Calculated properties

α-cristobalite SiO₂(101) surface with 4.9 single silanol groups per nm², band of the symmetric C-H stretch of CH2 bonded to two C (one mode per cell) at the reacting site after the step Ru(chd)(CO)3 → Ru(chd)(CO)2* + CO (chd = 1,3-cyclohexadiene), supercell cross-section 1.6 nm² | r²SCAN+rVV10 (remark: not checked against measurements; the product may have lower forms) | infrared intensity (per cell, field normal to the surface): 34 km/mol